Simulation summary

r2SCAN meta-GGA run on NbNiGe (Pnma, No. 62) finished: Ni d-band mismatch vs. Cu (occupied states) = 0.76 eV
r2SCAN meta-GGA run on Ni3Sn4 (C2/m, No. 12) finished: Ni d-band mismatch vs. Cu (occupied states) = 1.03 eV
r2SCAN meta-GGA run on NiAs-type NiTe (P6_3/mmc, No. 194) finished: Ni d-band mismatch vs. Cu (occupied states) = 0.75 eV
r2SCAN meta-GGA run on α-ThNi2P2 finished: Ni d-band mismatch vs. Cu (occupied states) = 0.54 eV
r2SCAN meta-GGA run on CrB-type NiB finished: Ni d-band mismatch vs. Cu (occupied states) = 0.57 eV